Calculated properties

Task: estimate the DFT (PBE) result for Mg2Zn2Si4P3N5 (space group P1, triclinic) (uniaxial strain ∥ [100]: +2%).
Answer: electron band mass 0.59 mₑ